| formula | symmetry | method | result |
|---|---|---|---|
| Ti2CdCaO6 | Pm | r²SCANh | formation energy per atom -3.01 eV per atom |
| AlBa11Sb3As6 | Iba2 | r2SCAN | mass per unit volume 5.06 g/cm³; energy above the lowest-energy combination of other phases 59 meV per atom; cohesive energy 3.68 eV per atom |